Simulation summary

crystal & space group & theory & direct absorption edge (α = 1 μm⁻¹) [eV] & computed absorption onset relative to the band gap [eV] & direct absorption edge (α = 10 μm⁻¹) [eV] & α at 589 nm (direct transitions only) [per μm] & ideal solar cell efficiency for a 0.5 μm thick absorber with direct absorption only [%] \\
\hline
C₁₀H₆CaN₄O₄ & I4₁/amd & r2SCAN+rVV10 shifted to the HSE06 gap & 4.83 & 0.21 & 5.38 & 0.00 & 0.0 \\